Calculated properties

Compound  Symmetry  System  Functional  Remark  Reciprocal of the direction-averaged inverse hole effective mass [m0]
Si2HCl5  P21/c  +1.2% uniaxial strain along [001]  r2SCAN+D3(BJ)  -  2.900
Y2SeO6  I-42m  with the lattice vectors of Y2SO6  GGA-PBEsol  doubtful: two programs disagree under PBEsol  1.865
Y3InS6  Cmc21  ε_[100] = -1.5%, uniaxial  LAK  doubtful  0.678
BaSrSnO4  Cmcm  -  vdW-DF2  doubtful  1.472